{"formula": "beta-molybdenum diboride", "xc": "optB88-vdW//rev-vdW-DF2", "remark": "not checked against measurements", "harmonic enthalpy of formation at 298 K [eV/atom]": -0.414}
{"formula": "C54 titanium disilicide", "xc": "RPBE//rev-vdW-DF2", "harmonic enthalpy of formation at 298 K [eV/atom]": -0.523}
{"formula": "MoZn7", "sg": "Fm-3m, #225", "xc": "optB88-vdW//rev-vdW-DF2", "remark": "not checked against measurements", "harmonic enthalpy of formation at 298 K [eV/atom]": -0.013}
{"formula": "δ-molybdenum mononitride", "sg": "P6_3mc, #186", "xc": "r2SCAN+rVV10//rev-vdW-DF2", "remark": "not checked against measurements", "harmonic enthalpy of formation at 298 K (from solid Mo and N2 gas at 1 bar) [eV/atom]": -0.588}
{"formula": "cubic scandium dodecaboride", "xc": "rev-vdW-DF2", "remark": "not checked against measurements", "harmonic enthalpy of formation at 298 K [eV/atom]": -0.231}
{"formula": "eta-Mo4O11", "xc": "rev-vdW-DF2", "remark": "not checked against measurements; has imaginary modes; its phonons are doubtful", "harmonic enthalpy of formation at 298 K (from solid Mo and O2 gas at 1 bar) [eV/atom]": -2.071}
{"formula": "V5Si3", "sg": "I4/mcm", "xc": "RPBE//rev-vdW-DF2", "harmonic enthalpy of formation at 298 K [eV/atom]": -0.570}
{"formula": "RhBr3", "sg": "C2/m", "xc": "r2SCAN+rVV10//rev-vdW-DF2", "remark": "not checked against measurements; has imaginary modes", "harmonic enthalpy of formation at 298 K (from solid Rh and Br2 gas at 1 bar) [eV/atom]": -0.781}